DFT results

ScRuAl$_2$ [P2$_1$/m] / DFT-r2SCAN / magnitude of e²qQ/h at the Ru site 64.3 MHz / Ru NQR frequency ν$_{NQR}$ (highest line) 18.8 MHz / V$_{zz}$ at the Al nucleus -1.74 ×10²¹ V/m² / asymmetry parameter η of the Al EFG tensor 0.92 / magnitude of e²qQ/h at the Al site 6.16 MHz / Al NQR frequency ν$_{NQR}$ (highest line) 1.65 MHz
Rb$_2$BeSiO$_4$ [Fddd] / DFT-r2SCAN / average Rb Bader charge 0.88 e / average Be Bader charge 1.75 e / average Si Bader charge 3.28 e / average O Bader charge -1.70 e
Sr$_3$Po$_2$Se [P-3m1] / r²SCAN+rVV10 / electron effective mass m* 0.37 m0
Ca$_2$FeAuN [P4/mmm] / DFT-r2SCAN / atomic volume 18.4 Å3/atom